formula & symmetry & case & theory & surface formation energy [J/m2] \\
\hline
BaCu$_{2}$Si & Pmmn & (102) facet & r²SCAN & 0.85 \\
ScHfVAl$_{3}$ & R3m & (11$\bar{2}$0) facet & r²SCAN & 1.84 \\
BaSrZrO$_{4}$ & P$\bar{4}$2$_{1}$m & (001) facet & r²SCAN & 0.58 \\
Co2Ir3 & P63/mmc & (10-10) surface & r²SCAN & 2.51 \\